LiAu<sub>2</sub>PS<sub>4</sub> in I222
functional: r2SCAN
electronic permittivity: 5.38

Tl<sub>2</sub>CaS<sub>2</sub> in P-3m1
functional: r²SCAN+rVV10
formation energy: -1.23 eV per atom

BiCdO<sub>3</sub> in R3
functional: DD-r²SCANH with spin-orbit coupling
excess of the least direct gap over the band gap by DD-r2SCANH: 0.32 eV

SrBrCl in P4/nmm, no spin
functional: r²SCAN+rVV10
calculated band gap: 4.81 eV

AgZn<sub>2</sub> in Fd-3m
functional: PBEsol, quasi-harmonic to first order
mean linear thermal expansion at 300 K by PBEsol: 24.5 10⁻⁶/K
mean Grüneisen parameter at 300 K by PBEsol: 2.86

HfTaN<sub>2</sub> in P6<sub>3</sub>/mmc
functional: r2SCAN
magnetic moment: 0.00 μB per atom

AgAuO<sub>3</sub> in Cc
functional: r²SCAN+rVV10
calculated band gap: 0.70 eV

NaPb<sub>2</sub>IO<sub>6</sub> in P2<sub>1</sub>/c
functional: r²SCAN+rVV10
largest Brillouin figure n⁷p²/ρv: 252.5 10⁻⁹ m² s/kg
change of the mean refractive index with pressure: 7.26 10⁻³ per GPa
largest stress-optic coefficient: 23.23 per TPa
largest acousto-optic figure of merit for longitudinal sound: 21.7 10⁻¹⁵ s³/kg

YbMg<sub>4</sub>S<sub>5</sub> in R-3m
functional: r2SCAN
magnetic moment: 0.00 μB per atom

Mg<sub>2</sub>ZnF<sub>6</sub> in P4<sub>2</sub>/mnm
functional: r2SCAN
density: 3.80 g/cm³
energy above competing phases: 1 meV/atom
cohesive energy: 4.55 eV/atom

tungsten disulfide in P6<sub>3</sub>/mmc
functional: r2SCAN
electron effective mass: 0.48 electron masses

BiSbO<sub>3</sub> in C2
functional: r²SCAN+rVV10
formation energy: -1.39 eV per atom